Calculated properties

With PET-OMAD-S (machine-learned potential), we obtain for tetragonal BiGa4P2Sb (space group P-4m2) a bulk modulus of 58 GPa.
With PET-OMat-S (machine-learned potential), we obtain for trigonal AlGa2Pd2 (space group P-3m1) a bulk modulus of 108 GPa.
Calculations on cubic CuLaMg2 (space group F-43m) with MACE-MPA-0 (machine-learned potential) yield a bulk modulus of 45 GPa.
Calculations on rhombohedral AlCaPtSr (space group R3m) with DFT-PBEsol yield a bulk modulus of 28 GPa.
With PET-MAD-S 1.6 (machine-learned potential), we obtain for Mg4Al (space group I4/m) a bulk modulus of 43 GPa.
With PET-OMat-S (machine-learned potential), we obtain for orthorhombic Co2InY2 (space group Immm) a bulk modulus of 85 GPa.
Calculations on CdY2Ag (space group Fm-3m) with PET-OMAD-S (machine-learned potential) yield a bulk modulus of 63 GPa.
Calculations on cubic Co3S4Ta (space group P-43m) with MACE-MPA-0 (machine-learned potential) (remark: not the ground state) yield a bulk modulus of 64 GPa.
Calculations on Ta3Co (space group P4/mmm) with DFT-PBEsol yield a bulk modulus of 223 GPa.
With DFT-PBEsol, we obtain for rhombohedral Al4Co (space group R-3m) a bulk modulus of 104 GPa.
Calculations on monoclinic CdSe3TeZn3 (space group Cm) with Stillinger-Weber (force field) yield a bulk modulus of 67 GPa.
Calculations on monoclinic BrMgPSe2 (space group C2/m) with PET-OMat-S (machine-learned potential) yield a bulk modulus of 14 GPa.